At the DFT-r2SCAN level, Al diffusion along the coincidence interface of Mo(110) with Ti-terminated TiN(111) (matched at 14:13 surface cells, rotated by 0.8°, TiN strained by 0.2% and -2.7%) (remark: this method missed its lab check; an idealized interface; may depend on the cell's width) shows an activation energy difference relative to bulk diffusion, along the easiest direction of -0.27 eV and an E_a,gb(min) − E_a,bulk + ΔE_seg of -0.40 eV.
According to DFT-HSE06, C on Si's site next to interstitial Fe in diamond cubic Si in Fd-3m (net spin 3 μB at charge +1 and 2 μB at charge 0, in a metastable form at charge +1) (remark: the pair isn't bound at some charges; such values missed their lab check) has an E(q = +1, R_eq of q = 0) − E(q = +1, R_eq of q = +1) of 0.11 eV, a S_HR in charge state +1, from the geometry of charge state 0 of 4.4, an effective phonon frequency ħΩ for charge state +1 in the +1/0 configuration coordinate diagram of 26 meV, an E(q = 0, R_eq of q = +1) − E(q = 0, R_eq of q = 0) of 0.11 eV, a S_HR in charge state 0, from the geometry of charge state +1 of 4.1 and an effective phonon frequency ħΩ for charge state 0 in the +1/0 configuration coordinate diagram of 26 meV.
At the rev-vdW-DF2 on r2SCAN+rVV10 geometries level, the reaction W-O + H2O → W-OH + H-O of one molecule with one W-O bond in amorphous-phase WO3 (at one 1.83 Å bond picked as typical, with the attacked W bonded to 6 O, and the leaving O to 2 W at an angle of 112° to the bond) (remark: not checked against measurements; a learned potential made the glass; other bonds change too; its cells are open ones, with large voids; the search is unsure in glasses with a metal) shows an energy of the pre-reaction complex relative to the gas-phase molecule and the bare glass of -1.17 eV.
According to r2SCAN ΔSCF on r2SCAN+rVV10 geometries, an O atom (bonded to P, and to Si of the surface) of intact adsorbed BuPO3H2 on amorphous SiO2 with 4.1 F per nm² (coverage 0.69 per nm²) (remark: its lab check passed, but had no case like this; one small patch, and a learned potential made the glass; the surface is metastable, as it has a lower form) has an O 1s core-level binding energy (CLBE, from the surface's pre-adsorption vacuum level, aligned to one measured peak) of 539.37 eV, a ΔE_B(O 1s) relative to the substrate line of 0.57 eV, an O 1s BE shift from the substrate line (initial-state part only) of 0.69 eV and a relaxation contribution to the O 1s chemical shift with respect to the substrate peak of -0.12 eV.
At the spin-polarized r2SCAN+rVV10 on geometries relaxed without spin level, a shorted capacitor of wurtzite Al0.86Sc0.14N (0001) between Mo-ended MoN(0001) electrodes (8 cation planes thick, ordered alloy with zigzag chains of the rarer cation, NiAs-type MoN strained to fit the film, abrupt single-domain model) (remark: the same calculation in HSE06 missed its lab check) shows a conduction-band offset from the electrode Fermi level (P away from the interface) of 1.49 eV, an electron barrier Φ_e at the interface with positive bound polarization charge of 2.10 eV, a hole barrier Φ_h at the interface with negative bound polarization charge of 2.43 eV and a hole Schottky barrier height with polarization pointing toward the interface of 1.82 eV.
According to TASK on r2SCAN geometries, GaP (F-43m) with C replacing 1.56% of the Ga atoms (3.9×10²⁰ cm⁻³) (periodic array of neutral dopants, at the undoped r2SCAN lattice, no spin-orbit coupling) (remark: not checked against measurements) has a computed host E_g without dopants of 2.368 eV.
According to RPBE//r2SCAN+rVV10, the removal of one surface atom as GeCl(g) on pristine p(2×2)-reconstructed Si0.5Ge0.5(100) slab with tilted dimers after Cl adsorption at 6.5 per nm² (1.23 nm² cell) (remark: not checked against measurements; an upper bound; one random arrangement of the alloy) has a ΔE_removal at the most favorable site found, with any ligands drawn from the surface of 3.72 eV.
At the r2SCAN on r2SCAN+rVV10 geometries level, intact adsorbed ZnEt2 on amorphous InGaZnO4 with 6.9 OH groups/nm² (coverage 0.43 per nm²) (remark: one small patch, and a learned potential made the glass; the surface is metastable, as it has a lower form) shows an adsorbate-induced vacuum level shift relative to the adsorbate-free surface of 0.01 eV.
According to DFT-r2SCAN, Pca2₁ Hf0.5Zr0.5O2 with 12.5% La on cation sites, compensated by vacancies on 3.12% of O sites ((111) film at 0% biaxial strain, one quasi-random Hf14Zr14La4O62 cell, uniform polarization reversal with oxygen crossing the cation planes, through Pbcm) (remark: not checked against measurements; includes an atom's hop to another site) has a switching barrier E_b of 182.5 meV per formula unit, an end-point energy difference of the switching path (final minus initial) at fixed dopant arrangement of 52.1 meV per formula unit and a ½ΔP on switching, c-axis component of 73.6 μC/cm².
According to r2SCAN+rVV10 with HSE06 band edges, Ge on Sb's site in stibnite Sb2S3 in Pnma (on the 4c site with 5 S neighbours at a mean 2.70 Å) (remark: this method missed its lab check on levels) has a zero-phonon line energy E_ZPL for capture of an electron by the defect with charge 0 of 1.36 eV, a relaxation energy E_rel (electron capture, initial charge 0) of 0.61 eV, a mean phonon energy ħω for electron capture at q = 0 of 25 meV, a lower limit on the Huang–Rhys factor for electron capture by a center of charge 0 of 24.9, a classical energy barrier to non-radiative electron capture by the defect in charge state 0 of 0.23 eV and an emission FWHM at 300 K for electron capture in charge state 0 of 0.43 eV.
According to DD-RSH-CAM, Y on the In site in cubic Al3InP4 in P-43m, No. 215 (an ordered alloy) has a distance between Y and its nearest neighbor P in the 0 charge state of 2.64 Å and an off-center displacement of Y (charge state 0) of 0.02 Å.
At the r2SCAN-D4/SMD//B3LYP-D4 level, H3PO4-mediated Si–N bond cleavage in the Si(NH2)2(OH)-NHSiH3 cluster model of SiN_x in water (2 further explicit waters, etchant at 1 mol/L, associative path) (remark: this method missed its lab check) shows a G_rel of the 3rd intermediate (adduct, T = 25 °C, zero at isolated reactants) of -61.2 kJ mol⁻¹, a G(TS4) − G(separated reactants) for Si-N cleavage at 25 °C of -38.7 kJ mol⁻¹ and a product-complex free energy at 25 °C, referenced to the free reactants of -61.6 kJ mol⁻¹.
At the r2SCAN with half a core hole level, an O atom (neighbours Ga at 1.88 Å (which has 4 O), Ga at 1.96 Å (5 O), Ga at 2.03 Å (5 O), In at 2.33 Å (6 O)) in amorphous indium gallium oxide with an atomic In:Ga ratio of 1:2 (defect-free, quenched sample 3, 1 eV broadening, energy scale calibrated to ZnO's measured peak) (remark: such values missed their lab check; a learned potential made the glass) shows a leading-edge position of the O K-edge XAS at σ_abs = 0.25 Mb of 533.34 eV, a centroid energy of the O K-edge absorption spectrum between 528 and 548 eV of 539.30 eV, a 1st peak energy in O K-XANES (of 3 peaks) of 535.1 eV, an O K-edge photoabsorption peak location (no. 2 of 3) of 538.2 eV and an O K-edge photoabsorption peak location (no. 3 of 3) of 545.2 eV.
According to PBEsol on r2SCAN geometries, Be migration by the vacancy mechanism in MoN in Pnma (on Mo's site, paired with a vacancy of Mo, axes b < c < a) (remark: the same calculation in r2SCAN missed its lab check; the perfect host can distort, which makes this less sure; a structure wasn't relaxed in its final electronic state) has an activation energy of diffusion at a fixed vacancy concentration of 2.24 eV.
According to TASK, an O vacancy near the interface of Al2O3 on Ge(001) (0.4 Å into the amorphous Al2O3 from interface 1, the upper (001) face of Ge against Al2O3) (remark: one site in one model; shallow levels aren't counted) has a q for all E_F within the Ge band gap of 0.00 e.
At the r2SCAN+rVV10 level, a 6-layer stack of BN in Ab Ca Ab Ca Ab Bc stacking (sites lettered from the bottom, anions in capitals) shows an interlayer spacing between layers 1 and 2 from the bottom (nearest atomic planes) of 3.274 Å, an interlayer spacing between layers 2 and 3 from the bottom (nearest atomic planes) of 3.260 Å, an interlayer spacing between layers 3 and 4 from the bottom (nearest atomic planes) of 3.258 Å, an interlayer spacing between layers 4 and 5 from the bottom (nearest atomic planes) of 3.261 Å and an interlayer spacing between layers 5 and 6 from the bottom (nearest atomic planes) of 3.277 Å.